Calculated properties

| Crystal | Case | Method | Remark | Result |
|---|---|---|---|---|
| the reaction Si3H8* → SiH3SiHSiH3* + H* on Si-terminated MnP-type RhSi(011) (axes b < a < c) precovered with 12.6 Si per nm² | 1.58 nm² cell | rev-vdW-DF2 | the search may have missed a lower arrangement of the layer | Si-H distance in the transition state (breaking bond) 1.67 Å; magnitude of the transition state's imaginary frequency (rigid slab) 136 cm-1; net Bader charge on the adsorbate in the transition state -0.21 e; zero-point correction to the forward barrier -0.07 eV |
| SiH3Cl* → SiH2Cl* + H* on Si-terminated C54-TiSi2(111) with 5.9 I/nm² preadsorbed | supercell area of 1.36 nm² | rev-vdW-DF2 | the layer has a lower arrangement that the search missed; the saddle has no imaginary mode on a rigid slab; the surface itself rearranges; the layer rearranges into a higher form than its reference, and a lower one may exist | Si-H distance in the transition state (breaking bond) 1.78 Å; net Bader charge on the adsorbate in the transition state -0.41 e; zero-point correction to the forward barrier -0.04 eV |
| reaction SiH2I2* → SiHI2* + H* on Si-terminated CoSi2(111) precovered with 2.7 Me-amd per nm² | 1.49 nm² cell, Me-amd: N,N'-dimethylacetamidinate | rev-vdW-DF2 | the layer has a lower arrangement that the search missed; the barrier may be too low, as DFT didn't follow the whole path | Si-H distance in the transition state (breaking bond) 1.68 Å; magnitude of the transition state's imaginary frequency (rigid slab) 204 cm-1; net Bader charge on the adsorbate in the transition state -0.52 e; zero-point correction to the forward barrier -0.08 eV |